Calculated properties

- Sc4AsTe3 [#139]: DFT-r2SCAN Sc 3d orbital occupancy per atom 1.9, E_F-referenced center of mass of the occupied Sc 3d partial DOS -2.85 eV, As 4s orbital occupancy per atom 1.6, E_F-referenced center of mass of the occupied As 4s partial DOS -11.51 eV, As 4p orbital occupancy per atom 4.1, E_F-referenced center of mass of the occupied As 4p partial DOS -3.39 eV
- Sr2RhO4 [I41/acd]: DFT-HSE06 magnitude of the largest Rh magnetic moment within atomic spheres 0.56 Bohr magnetons, magnitude of the largest O magnetic moment within atomic spheres 0.11 Bohr magnetons
- Y4ZnN2S [#187]: DFT-r2SCAN Drude plasma frequency 2.51 eV, square root of the mean-square Fermi velocity 4.10 ×10⁵ m/s, λ × ρ_0 33.2 ×10⁻¹⁶ Ω m², lowest Drude plasma frequency 0.78 eV, maximum Drude plasma frequency 3.03 eV, ρλ product along the best axis 22.9 ×10⁻¹⁶ Ω m²
- rubidium yttrium bismuth sulfide (Rb3YBi2S6) [#12]: r2SCAN+rVV10 S 3p orbital occupancy per atom 4.9, centroid of the occupied S 3p PDOS (E_VBM = 0) -1.68 eV
- Ca5Mo2N7 [P-1]: DFT-r2SCAN bulk modulus K 85 GPa
- Ba2MgPt4Sb3 [P-4m2]: DFT-r2SCAN Sb 5p orbital occupancy per atom 3.8, E_F-referenced center of mass of the occupied Sb 5p partial DOS -3.71 eV
- YAl6Si18O2N30 [#1]: DFT-r2SCAN elastic tensor component C24 -2.1 GPa, elastic tensor component C25 11.0 GPa, elastic tensor component C26 1.1 GPa, elastic tensor component C34 3.4 GPa, elastic tensor component C35 -0.2 GPa, elastic tensor component C36 1.3 GPa
- ordered CaI0.5Cl1.5 [#12]: r2SCAN+rVV10 shifted to the HSE06 gap absorption threshold for vertical transitions at α = 1 μm⁻¹ 5.35 eV, calculated absorption edge offset above E_g 0.06 eV, absorption threshold for vertical transitions at α = 10 μm⁻¹ 6.07 eV, direct absorption coefficient at 589 nm 0.00 per μm, theoretical maximum power conversion efficiency of a 0.5 μm thick solar cell from direct absorption 0.0 %